First-principles data

Formula & Symmetry & System & Method & Remark & Result & experiment \\
\hline
β-pyrochlore W$_{2}$CsO$_{6}$ & - & (001) biaxial strain, ε = +2% & LDA & doubtful & near-Fermi-level density of states (DOS, window half-width ≈ 0.4 eV) 0.503 states/eV per atom & - \\
hexagonal Ni$_{2}$Ge & #194 & - & WC & - & mean atomic volume 11.5 Å^3/atom & - \\
tetragonal ordered Ga$_{0.4}$Al$_{0.6}$P & #119 & - & PET-MAD-S 1.6 (machine-learned potential) & - & mean atomic volume 20.4 Å^3/atom & - \\
AgI & F-43m & +1.5% biaxial strain in the (001) plane & PBE & - & frequency of the lowest Γ-point optical mode (negative values denote imaginary frequencies) 85.54 1/cm; mean clamped-ion dielectric constant 5.101; orientationally averaged refractive index in the long-wavelength limit 2.258 & unstrained AgI (sphalerite, F-43m): refractive index 2.22 (at 589 nm); unstrained AgI (zincblende, F-43m): electronic permittivity 4.9 \\
WMoGe2Si2 & Cm & +1.2% biaxial strain in the (010) plane & r2SCAN & - & a 8.747 Å; length of lattice vector b 3.247 Å; cell length c 6.609 Å; ρ$_{calc}$ 9.197 g cm⁻³; average nearest-neighbor distance ⟨d$_{NN}$⟩ 2.636 Å; shortest bond length from Si to its first coordination sphere 2.629 Å & - \\
cubic Cd$_{2}$Au & #225 & - & r2SCAN & - & calculated E$_{gap}$ 0.00 eV & - \\
tetragonal Hf$_{2}$GeSiO$_{8}$ & #82 & - & PBE & - & calculated E$_{gap}$ 4.60 eV & - \\
orthorhombic PtIr$_{5}$W$_{6}$ & #25 & under 10 GPa pressure & r2SCAN & - & longest center-to-vertex distance in the Ir coordination polyhedron 2.790 Å; ΔV/V$_{0}$ -2.636 % & - \\
hexagonal TaB$_{2}$ & - & - & PET-OMAD-S (machine-learned potential) & without LO-TO splitting & highest Γ-point phonon frequency 777 1/cm & - \\
hexagonal ZrWS$_{4}$ & #187 & - & LDA & - & ΔH$_{f}$ -1.25 eV per atom & - \\
hexagonal WPF & #187 & - & PBE+U & - & calculated E$_{gap}$ 0.00 eV & - \\
tetragonal ordered Ge$_{0.5}$Si$_{0.5}$O$_{2}$ & #82 & - & HSE06 & - & calculated lowest direct bandgap 6.565 eV & - \\